DFT results

Formula & Space group & Method & Remark & Mixing enthalpy with respect to I4/m Cr4Sn and I4/m Cr4Ga [meV atom⁻¹] \\
\hline
Cr12GaSn2 intermetallic & I4/m, No. 87 & DFT-LDA & doubtful: it includes the strain energy of another functional's geometry & -1.022 \\